Within DFT-r2SCAN, Ca2Pd7ZnP3 [I-4m2] is found to have a Pd–P nearest-neighbor distance of 2.30 angstrom, a minimum Pd–Pd interatomic distance of 2.74 angstrom, a Pd–Zn nearest-neighbor distance of 2.74 angstrom and a Ca–P nearest-neighbor distance of 3.05 angstrom. Zr8CO3 [C2/m] was studied in DFT-r2SCAN, where its real permittivity ε′ at 633 nm equals 2.7 and its imaginary part of the relative permittivity at 633 nm equals 17.